Computed values

Compound, Space group, Case, Method, Result
Ba₆Hf₃TaMoReO₁₈, "Pm, No. 6", -, DFT (r2SCAN), volumetric mass density 8.29 g/cm3; energy relative to competing phases 40 meV atom⁻¹; cohesive energy per atom 6.65 eV per atom
BeB₂C₂, "Cc, No. 9", -, hybrid DFT (HSE06), theoretical band gap 2.20 eV
cubic perovskite BaCoO₃(211) slab, -, -, DFT (r2SCAN), workfunction 5.22 eV
Co₄As₁₁Te(001) slab, "Cm, No. 8", -, DFT (r2SCAN), surface formation energy 0.88 J/m²
ZnIn₂SiN₄, "Pna2₁, No. 33", -, DFT (r2SCAN), net spin moment 0.00 μ_B/atom
Ca2PdZrO6, P21, -, DFT (r2SCAN), volumetric mass density 5.11 g/cm3; energy relative to competing phases 22 meV atom⁻¹; cohesive energy per atom 5.72 eV per atom
Mo₄CH₂(101) slab, "Pbam, No. 55", -, DFT (r2SCAN), workfunction 4.34 eV
pyrochlore Mn₂Sc₂O₇, -, -, hybrid DFT (HSE06), theoretical E_g (direct) 3.03 eV; volumetric mass density 4.75 g/cm3; energy relative to competing phases -28 meV atom⁻¹
Co2Fe4O9, P-3c1, (10-14) surface, DFT (r2SCAN), surface formation energy 1.42 J/m²
BaFe2TiO6, R-3m, -, r2SCAN+U, heat of formation -2.29 eV per atom
Mg5Be7As8, C2/m, -, r2SCAN+rVV10, atomic volume 16.4 A^3/atom
CsBi₅Co₆O₁₇, "C2, No. 5", -, hybrid DFT (HSE06), theoretical E_g (direct) 1.19 eV